[r²SCAN+rVV10] amorphous La2Si2O7, one N2 molecule, at one cell's bottleneck, in a ring of 4 La, 1 Si and 5 O atoms, centred 0.95 Å from the nearest atom of the undisturbed glass, closest contact N to O 2.40 Å, at the transition state (remark: a learned potential made the glass; bonds of the glass change; a lower path may be missing): Bader charge of the molecule = -0.12 e, bond length in the molecule = 1.121 Å, largest displacement of an atom of the glass = 1.53 Å, strain energy of the glass = 1.30 eV
[r²SCAN+rVV10] a-MgAl2O4, one N2 molecule, at one cell's bottleneck, in a ring of 4 Al, 1 Mg and 5 O atoms, centred 1.09 Å from the nearest atom of the undisturbed glass, closest contact N to Mg 2.26 Å, at the transition state (remark: a learned potential made the glass; bonds of the glass change; a lower path may be missing): Bader charge of the molecule = -0.24 e, bond length in the molecule = 1.126 Å, largest displacement of an atom of the glass = 1.22 Å, strain energy of the glass = 2.53 eV, strain energy that stays once the gas is removed = 0.71 eV
[r²SCAN+rVV10] a-ZrSiO4, one triplet O2 molecule, at rest in the lowest-energy site of one cell, centered 2.75 Å from the nearest atom of the pristine glass, shortest O–O contact 2.85 Å (remark: a learned potential made the glass; the search can miss sites where the gas takes an electron or reacts): Bader charge of the molecule = -0.03 e, share of the free molecule's spin that stays on it = 0.99, bond length in the molecule = 1.225 Å, largest displacement of an atom of the glass = 0.08 Å, strain energy of the glass = 0.01 eV
[r²SCAN+rVV10] amorphous GeSe2, one H2O molecule, at one cell's lowest site, centred 2.76 Å from the nearest atom of the undisturbed glass, closest contact H to Se 2.35 Å, at rest (remark: a learned potential made the glass): Bader charge of the molecule = -0.07 e, longest bond length in the molecule = 0.983 Å, largest displacement of an atom of the glass = 0.22 Å, strain energy of the glass = 0.08 eV